Computed values

Within SCAN+rVV10, the neutral S_i defect in Mo2S3Te (#10) (simulation box of 24 atoms) (remark: doubtful: the cell, or its vacuum, may be too small for this result) is found to have a calculated gap between filled and empty levels of 0.000 eV.
Within optB88-vdW, the barium magnesium arsenide Ba3Mg2As4 (#12) is found to have a calculated gap between filled and empty levels of 0.000 eV.
The neutral V_Ta defect in tantalum iridium oxide TaIrO4 (#12) (simulation box of 48 atoms) was studied in DFT-LDA (remark: doubtful: the moment doesn't fit the electron count, so bands are partly filled on this k-mesh), where its calculated gap between filled and empty levels equals 0.000 eV.
Hg14Zn2AsTe15 (#8) was studied in HSE, where its calculated gap between filled and empty levels equals 0.000 eV.
Within HSE, the Mg_Cu defect in tetragonal Cu2CdGeSe4 (1 in every 8 substituted) is found to have a calculated gap between filled and empty levels of 0.000 eV.
Within r²SCAN+rVV10, a neutral W vacancy (site 3 of 3) in W2Se3Te (P-6m2) (36-atom cell) (remark: doubtful: the moment doesn't fit the electron count, so bands are partly filled on this k-mesh) is found to have a calculated gap between filled and empty levels of 0.000 eV.
The S_Te defect in cubic SnTe (6.25% S doping) was studied in TM (remark: doubtful: the cells may differ in a second way, such as a distortion that only some of them made, so their differences needn't come from the stated change), where its calculated gap between filled and empty levels equals 0.106 eV.
the indium gallium antimonide In7GaSb8 (#25) was studied in WC, where its calculated gap between filled and empty levels equals 0.000 eV.
The neutral V_B defect in RaCuB2O5 (#5) (simulation box of 27 atoms) was studied in RS-DDH, where its calculated gap between filled and empty levels equals 2.715 eV, its net spin moment of the cell equals 4 μB and its largest spin moment on one atom equals 0.795 μB.
The Ge_As defect (site 1 of 2) in TaNbAsP (#9) (1 in every 8 substituted) was studied in HSE, where its calculated gap between filled and empty levels equals 0.000 eV.
Within GGA-PBEsol, a B substitutional on Zn (site 2 of 2) in CdHgZn$_2$Te$_4$ (cadmium mercury zinc telluride) (R3m, #160) (1 in 8) is found to have a calculated gap between filled and empty levels of 0.000 eV.
Within DFT-LDA, the neutral As_Al defect (next to 2 As and 2 P) in InAl3P2As2 (#115) (simulation box of 32 atoms) is found to have a calculated gap between filled and empty levels of 0.000 eV.
The neutral V_Ge defect (site 4 of 8) in titanium platinum nickel germanide Ti2PtNiGe2 (#6) (simulation box of 48 atoms) was studied in r²SCAN, where its calculated gap between filled and empty levels equals 0.094 eV.
The neutral V_In defect (site 4 of 5) in indium aluminum arsenide In5AlAs6 (#6) (simulation box of 24 atoms) was studied in GGA-PBEsol, where its calculated gap between filled and empty levels equals 0.000 eV.
Within r²SCAN, the neutral V_Ge defect in Sn2GeSe3 (#156) (simulation box of 24 atoms) is found to have a calculated gap between filled and empty levels of 0.000 eV.
Within optB88-vdW, AsTe2 (#12) is found to have a calculated gap between filled and empty levels of 0.000 eV.
Within HSE, Ba3Tb2O5Cl2 (#139) is found to have a calculated gap between filled and empty levels of 3.517 eV and a largest spin moment on one atom of 5.854 μB.
The Ga_Zn defect (site 2 of 2) in cadmium mercury zinc telluride Cd2Hg3Zn3Te8 (#81) (1 in every 6 substituted) was studied in GGA-PBEsol, where its calculated gap between filled and empty levels equals 0.000 eV.
The I_Se defect (site 1 of 2) in Mo2S3Se (#160) (1 in every 6 substituted) was studied in optB86b-vdW, where its calculated gap between filled and empty levels equals 0.000 eV.
The Bi_Sn defect in titanium tin platinum sulfide TiSn2PtS8 (#164) (1 in every 6 substituted) was studied in DFT-LDA, where its calculated gap between filled and empty levels equals 0.000 eV.
The neutral V_Ga defect (site 6 of 6) in gallium aluminum antimonide Ga6AlSb7 (#8) (simulation box of 42 atoms) was studied in HSE (remark: doubtful: a hybrid seldom loses a moment, so this one has probably kept a false state from its start), where its calculated gap between filled and empty levels equals 0.000 eV, its net spin moment of the cell equals 0.000 μB and its largest spin moment on one atom equals 0.000 μB.
The W_Ta defect in sodium lithium tantalum sulfide Na2LiTaS4 (#111) (1 in every 4 substituted) was studied in DSH, where its calculated gap between filled and empty levels equals 3.393 eV, its net spin moment of the cell equals 1 μB and its largest spin moment on one atom equals 0.747 μB.
Cl substituting for Se (3-fold site) in As2SSe2 (C2/m) (1 in 12) was studied in rVV10 (remark: doubtful: the moment doesn't fit the electron count, so bands are partly filled on this k-mesh), where its calculated gap between filled and empty levels equals 0.000 eV.
Within RS-DDH, the neutral F_i defect in elpasolite Rb2NaInF6 (simulation box of 30 atoms) is found to have a calculated gap between filled and empty levels of 6.710 eV, a net spin moment of the cell of 1 μB and a largest spin moment on one atom of 0.495 μB.
The neutral Ir_i defect in francium iridium fluoride Fr3IrF6 (#225) (simulation box of 30 atoms) was studied in HSE, where its calculated gap between filled and empty levels equals 1.839 eV and its net spin moment of the cell equals 1 μB.
The neutral Co_Li defect in LiCoPO4 (#15) (simulation box of 42 atoms) was studied in HSE, where its calculated gap between filled and empty levels equals 1.406 eV, its net spin moment of the cell equals 20 μB and its largest spin moment on one atom equals 2.702 μB.
Within HISS, Se substituting for Cl in Cs2NaIrCl6 (P-3m1) (1 in 18) is found to have a calculated gap between filled and empty levels of 1.966 eV, a net spin moment of the cell of 1 μB and a largest spin moment on one atom of 0.487 μB.
Within HSE, Ta substituting for Al in Ti4AlN3 (P63/mmc) (25% Ta) is found to have a calculated gap between filled and empty levels of 0.000 eV.
The neutral V_F defect in cesium silver zirconium fluoride CsAgZrF6 (#149) (simulation box of 54 atoms) was studied in DD-r²SCANH, where its calculated gap between filled and empty levels equals 4.572 eV, its net spin moment of the cell equals 1 μB and its largest spin moment on one atom equals 0.127 μB.
As (#164) was studied in HSE06+D3(BJ), where its calculated gap between filled and empty levels equals 0.000 eV.
Within MVS, the Co_Mg defect in orthorhombic MgSiO3 perovskite (1 in every 8 substituted) is found to have a calculated gap between filled and empty levels of 1.472 eV.
The Zr_La defect in lanthanum oxide LaO2 (#71) (1 in every 10 substituted) was studied in AM05, where its calculated gap between filled and empty levels equals 0.739 eV.